Simulation summary

crystal & symmetry & system & method & remark & result \\
\hline
beta-CSi & - & Zn_C defect, q = +4, Zn displaced from the lattice site on relaxation, similar to a vacancy–interstitial complex, without phonon–carrier scattering & HSE06 (partly with r2SCAN force constants) + T-matrix and Boltzmann transport & the same calculation in r2SCAN missed its lab check on dopants that give free carriers; the defect's scattering is probably a little low; may not be converged in the phonon mesh; rough, as it's largely extrapolated to long waves; from a small supercell, whose images affect the defect strongly & phononic thermal conductivity at 300 K with 1 × 10²¹ defects per cubic centimetre 60.3 W/(m K) \\
GaInO₄Zn & R3m & Cr_Zn defect, ordered host, defect charge +2, spin moment 2 μB per defect, carrier scattering of phonons omitted, defect density 1E20/cm³, direction-averaged & PBEsol (partly with r2SCAN force constants) + T-matrix and Boltzmann transport & the same calculation in r2SCAN missed its lab check on dopants that give free carriers; the defect's scattering is probably a little low; leaves out scattering by the defect's spin or reorientation; the real, disordered material conducts heat much less well & lattice thermal conductivity (T = 300 K, boundary mean free path Λb = 20 nm) 4.73 W/(m K); lattice thermal conductivity (T = 300 K, boundary mean free path Λb = 100 nm) 8.07 W/(m K); lattice thermal conductivity (T = 300 K, boundary mean free path Λb = 1000 nm) 13.7 W/(m K) \\